GGA-PBEsol gives a single Cu adatom on Ru(0001) with Zn in a quarter of its top layer (remark: the added element's arrangement is assumed) a nearest-neighbour distance to Ru at the saddle point for the most facile hop of 2.37 Å, a perpendicular height at the transition state for the most favourable hop, referenced to the clean surface's highest atom of 1.71 Å, an atoms-in-molecules (AIM) charge at the saddle point of the minimum-barrier hop of 0.03 e and a magnitude of the adatom's Hirshfeld spin moment at the transition state of the lowest-barrier hop of 0.00 Bohr magnetons.